HSE06 predicts that B on Si's site next to interstitial F in 4H-SiC (P63mc) (in its lowest form at each charge) (remark: the pair may not be bound; its two charges lie on unlike sites or axes; not checked against measurements) has an E(0/2−) - E_VBM of 2.20 eV, a dε(0/-2)/dP, referenced to the VBM of -2 meV/GPa and a pressure derivative of the (0/-2) level depth below the conduction-band minimum of 5 meV/GPa. HSE06 predicts that O_Bi in free-standing monolayer BiOCl (remark: the same atoms are lower as another defect; such values missed their lab check) has an E(2+/0) - E_VBM of 0.28 eV, an E_CBM - E(2+/0) of 3.49 eV and an ε(+2/0) vs. vacuum of -7.90 eV.